Simulation summary

transition-state theory on r²SCAN+rVV10 predicts that an isolated iridium adatom at an A step on Ir(111) (remark: this method missed its lab check on barriers; the prefactor is assumed, and may be tenfold off) has a push-out rate per path for descending the step at 25 °C of 1.5e+06 s⁻¹, a push-out rate per path for descending the step at 100 °C of 2.7e+07 s⁻¹, a push-out rate per path for descending the step at 250 °C of 7.2e+08 s⁻¹ and a push-out rate per path for descending the step at 400 °C of 4.5e+09 s⁻¹.
transition-state theory on RPBE with PBEsol's prefactor predicts that a single Rh adatom at a B-type step on Rh(111) with 50% Si in the edge row, at every other site (remark: the same calculation in r2SCAN+rVV10 missed its lab check on barriers; the added element's arrangement is assumed; the prefactor is assumed, and may be tenfold off) has a push-out rate per path for descending the step at 25 °C of 3.3e+06 s⁻¹, a push-out rate per path for descending the step at 100 °C of 4.9e+07 s⁻¹, a push-out rate per path for descending the step at 250 °C of 1.1e+09 s⁻¹ and a push-out rate per path for descending the step at 400 °C of 5.8e+09 s⁻¹.
transition-state theory on PBEsol predicts that the Rh monomer at an A step (square microfacet) on Ru(0001) (remark: the same calculation in r2SCAN+rVV10 missed its lab check on barriers; the prefactor is assumed, and may be tenfold off) has a push-out rate per path for descending the step at 25 °C of 2.1 s⁻¹, a push-out rate per path for descending the step at 100 °C of 590 s⁻¹, a push-out rate per path for descending the step at 250 °C of 370000 s⁻¹ and a push-out rate per path for descending the step at 400 °C of 1.3e+07 s⁻¹.
transition-state theory on PBEsol with r²SCAN+rVV10's prefactor gives an individual Ta adatom at the Cu(111) B-step with triangular microfacets (remark: the same calculation in r2SCAN+rVV10 missed its lab check on barriers; the adatom is metastable, as it's lower once it enters or rearranges the surface; functionals disagree on its spin; the prefactor is assumed, and may be tenfold off; only a scale, as the barrier is under 3 kT) a push-out rate per path for descending the step at 25 °C of 3.4e+11 s⁻¹, a push-out rate per path for descending the step at 100 °C of 4.6e+11 s⁻¹, a push-out rate per path for descending the step at 250 °C of 6.5e+11 s⁻¹ and a push-out rate per path for descending the step at 400 °C of 7.9e+11 s⁻¹.